Calculated properties

AlAs3Te6 [Cm], gap: HSE06, wavelength: 2000, thickness: 500 by an independent-particle absorption spectrum (r2SCAN, shifted to HSE06's gap) → calculated height of the onset of absorption above the band gap 0.40 eV, refractive index at 2000 nm 4.87, birefringence at 2000 nm 1.238
MnPdO4 [P2/c], gap: HSE06, wavelength: 193, thickness: 500 by an independent-particle absorption spectrum (r2SCAN+U, shifted to HSE06's gap) → calculated height of the onset of absorption above the band gap 0.18 eV, refractive index at 193 nm 1.78, birefringence at 193 nm 0.064
InAl3Te6 [Pm], gap: HSE06, wavelength: 589, thickness: 500 by an independent-particle absorption spectrum (r2SCAN, shifted to HSE06's gap) → calculated height of the onset of absorption above the band gap 0.30 eV, refractive index at 589 nm 3.02, birefringence at 589 nm 0.252
orthorhombic Ga₄Cd₉Te₁₁ [Pmm2, no. 25] by an independent-particle absorption spectrum (r2SCAN+rVV10, shifted to HSE06's gap) → calculated height of the onset of absorption above the band gap 0.21 eV, birefringence at 589 nm 0.150, refractive index at 589 nm 3.35
triclinic Al₆(C₃H₈N₆)F₂₀·2H₂O [P1, no. 1], gap: HSE06, wavelength: 200, thickness: 500 by an independent-particle absorption spectrum (r2SCAN+rVV10, shifted to HSE06's gap) → calculated height of the onset of absorption above the band gap 0.06 eV, birefringence at 200 nm 1.478
monoclinic YSiHBrF₃ [P2/m, no. 10] by an independent-particle absorption spectrum (r2SCAN, shifted to HSE06's gap) → calculated height of the onset of absorption above the band gap 0.00 eV, birefringence at 589 nm 0.292, refractive index at 589 nm 1.76
orthorhombic CuFeO₅P [Pnma, no. 62], gap: own, wavelength: 589, thickness: 30 by r2SCAN+U → calculated height of the onset of absorption above the band gap 0.37 eV, calculated Kane energy of the transition across the least direct gap 0.00 eV, refractive index at 589 nm 2.49, birefringence at 589 nm 0.250
monoclinic LiBO₂ [C2/m, no. 12], gap: HSE06, wavelength: 589, thickness: 500 by an independent-particle absorption spectrum (r2SCAN, shifted to HSE06's gap) → calculated height of the onset of absorption above the band gap 0.65 eV, refractive index at 589 nm 1.62, birefringence at 589 nm 0.251
trigonal GaAsHBr [P3m1, no. 156] by an independent-particle absorption spectrum (r2SCAN, shifted to HSE06's gap) → calculated height of the onset of absorption above the band gap 0.01 eV, birefringence at 589 nm 0.670, refractive index at 589 nm 2.73
monoclinic Al₇GaTe₁₂ [Pm, no. 6] by an independent-particle absorption spectrum (r2SCAN+rVV10, shifted to HSE06's gap) → calculated height of the onset of absorption above the band gap 0.32 eV, birefringence at 589 nm 0.124, refractive index at 589 nm 3.01
trigonal GaGeSe [P3̄m1, no. 164] by an independent-particle absorption spectrum (r2SCAN+D4, shifted to HSE06's gap) → calculated height of the onset of absorption above the band gap 0.29 eV, birefringence at 589 nm 0.014, refractive index at 589 nm 3.39
monoclinic AuSr₂O₃ [C2/m, no. 12] by an independent-particle absorption spectrum (r2SCAN, shifted to HSE06's gap) → calculated height of the onset of absorption above the band gap 0.09 eV, birefringence at 589 nm 1.720, refractive index at 589 nm 2.95
trigonal Zn₃Si₄H₄Br₆ [P3̄m1, no. 164] by an independent-particle absorption spectrum (r2SCAN+rVV10, shifted to HSE06's gap) → calculated height of the onset of absorption above the band gap 1.13 eV, birefringence at 589 nm 0.339, refractive index at 589 nm 2.27
monoclinic Mg₃Te₂Se₂ [P2₁/c, no. 14], gap: HSE06, wavelength: 589, thickness: 500 by an independent-particle absorption spectrum (r2SCAN, shifted to HSE06's gap) → calculated height of the onset of absorption above the band gap 0.33 eV, refractive index at 589 nm 2.58, birefringence at 589 nm 0.212
orthorhombic Ti₂CaO₅ [Pbam, no. 55], gap: own, wavelength: 589, thickness: 500 by r2SCAN → calculated height of the onset of absorption above the band gap 0.10 eV, calculated Kane energy of the transition across the least direct gap 0.00 eV, refractive index at 589 nm 2.22, birefringence at 589 nm 0.199
Hg2MoO4 [C2/c] by an independent-particle absorption spectrum (r2SCAN, shifted to HSE06's gap) → calculated height of the onset of absorption above the band gap 0.46 eV, birefringence at 589 nm 0.640, refractive index at 589 nm 2.40